Computed values

The silicon–oxygen complex (Si(C)–O(i)) in 4H-carborundum (at the h site of C, total magnetic moment 0 μ_B for q = +2 and 1 μ_B for q = +1, metastable configuration for q = +1) was studied in HISS (remark: one charge is never the lowest (negative U); such values missed their lab check), where its vertical emission energy for recombination of a conduction band electron with the defect in charge state +2 equals 0.73 eV, its vertical absorption energy for exciting an electron from the defect at charge +1 to the conduction band equals 3.17 eV, its vertical emission energy for radiative capture of a hole by the defect in charge state +1 equals 0.51 eV and its E_abs for hole photoemission to the valence band from q = +2 (vertical) equals 2.95 eV.
Vanadium substituting for gallium in GaP (gallium monophosphide) (μ_tot(q = 0) = 2 μB, μ_tot(q = -1) = 3 μB) was studied in DFT-r2SCAN (remark: such energies were too low in their lab check), where its vertical emission energy for recombination of a conduction band electron with the defect in charge state 0 equals 0.24 eV, its vertical absorption energy for exciting an electron from the defect at charge -1 to the conduction band equals 0.58 eV, its vertical emission energy for radiative capture of a hole by the defect in charge state -1 equals 1.27 eV and its E_abs for hole photoemission to the valence band from q = 0 (vertical) equals 1.61 eV.
Os on Al's site in wurtzite AlN [P63mc] (net spin 1 μB at charge +2 and 0 μB at charge +1) was studied in HISS (remark: such values missed their lab check), where its vertical emission energy for recombination of a conduction band electron with the defect in charge state +2 equals 4.20 eV, its vertical absorption energy for exciting an electron from the defect at charge +1 to the conduction band equals 5.66 eV, its vertical emission energy for radiative capture of a hole by the defect in charge state +1 equals 0.96 eV and its E_abs for hole photoemission to the valence band from q = +2 (vertical) equals 2.42 eV.
Rh on Hf's site in HfZrO4 [Pc] (net spin 1 μB at charge -2 and 0 μB at charge -3, in a metastable form at charge -3) was studied in DFT-HSE06 (remark: a lower electronic state was found; the host also self-traps holes; such energies were too low in their lab check), where its vertical emission energy for radiative capture of a hole by the defect in charge state -3 equals 3.29 eV.
Arsenic substituting for oxygen in bixbyite diindium trioxide (total magnetic moment 0 μB for q = +5 and 1 μB for q = +4, metastable configuration at q = +5) was studied in DD-r2SCAN (remark: it has rearranged away from the named sites; one charge is never the lowest (negative U); an unsure charge correction; the host also self-traps holes; such values missed their lab check), where its vertical emission energy for radiative capture of a hole by the defect in charge state +4 equals 0.30 eV.
Zirconium substituting for aluminum in alpha-aluminum(III) oxide (μ_tot(q = +1) = 0 μB, μ_tot(q = 0) = 1 μB) was studied in DFT-r2SCAN (remark: such energies were too low in their lab check), where its vertical emission energy for recombination of a conduction band electron with the defect in charge state +1 equals 0.63 eV, its vertical absorption energy for exciting an electron from the defect at charge 0 to the conduction band equals 2.89 eV, its vertical emission energy for radiative capture of a hole by the defect in charge state 0 equals 4.27 eV and its E_abs for hole photoemission to the valence band from q = +1 (vertical) equals 6.52 eV.
Within HISS, strontium substituting for gallium in β-gallium sesquioxide (6-fold O-coordinated Ga site, mean distance 2.00 Å, total magnetic moment 1 μB for q = 0 and 0 μB for q = -1) (remark: the same atoms are lower as another defect; the host also self-traps holes; such values missed their lab check) is found to have a vertical emission energy for radiative capture of a hole by the defect in charge state -1 of 0.19 eV and an E_abs for hole photoemission to the valence band from q = 0 (vertical) of 2.91 eV.
The boron interstitial in diamond (carbon) (μ_tot(q = 0) = 1 μB, μ_tot(q = -1) = 0 μB) was studied in DFT-r2SCAN (remark: the same atoms are lower as another defect; may be a broken-symmetry spin state; it has rearranged away from the named sites; such energies were too low in their lab check), where its vertical emission energy for recombination of a conduction band electron with the defect in charge state 0 equals 1.46 eV, its vertical absorption energy for exciting an electron from the defect at charge -1 to the conduction band equals 2.21 eV, its vertical emission energy for radiative capture of a hole by the defect in charge state -1 equals 2.15 eV and its E_abs for hole photoemission to the valence band from q = 0 (vertical) equals 2.90 eV.
Within HISS, Mg on Si's site next to a vacancy of O in α-quartz SiO2 [P3221] (net spin 0 μB at charge +2 and 1 μB at charge +1, in a metastable form at charge +1) (remark: it has rearranged away from the named sites; a lower electronic state was found; an unsure charge correction; such values missed their lab check) is found to have a vertical emission energy for recombination of a conduction band electron with the defect in charge state +2 of 1.31 eV and an E_abs for hole photoemission to the valence band from q = +2 (vertical) of 7.67 eV.
The magnesium–vacancy complex (Mg(Hf)–V(O)) in monoclinic hafnium(IV) oxide (3-fold Hf-coordinated O site, mean distance 2.08 Å, total magnetic moment 1 μB for q = +1 and 0 μB for q = 0) was studied in HISS (remark: one charge is never the lowest (negative U); such values missed their lab check), where its vertical emission energy for recombination of a conduction band electron with the defect in charge state +1 equals 3.63 eV.
The bismuth–nickel complex (Bi(Si)–Ni(i)) in Si (elemental silicon) (μ_tot(q = +1) = 0 μB, μ_tot(q = 0) = 1 μB) was studied in DD-r2SCAN (remark: the pair isn't bound at some charges; such values missed their lab check), where its vertical emission energy for recombination of a conduction band electron with the defect in charge state +1 equals 0.14 eV, its vertical absorption energy for exciting an electron from the defect at charge 0 to the conduction band equals 0.19 eV, its vertical emission energy for radiative capture of a hole by the defect in charge state 0 equals 0.96 eV and its E_abs for hole photoemission to the valence band from q = +1 (vertical) equals 1.01 eV.